1. Ag2ScGe (P4/mmm): MS0 (remark: doubtful) mean Fermi velocity 5.534 10⁵ m/s
2. Ir2InPb (P4/mmm), in the unit cell of Ir2InGa: r2SCAN (remark: doubtful) mean Fermi velocity 8.322 10⁵ m/s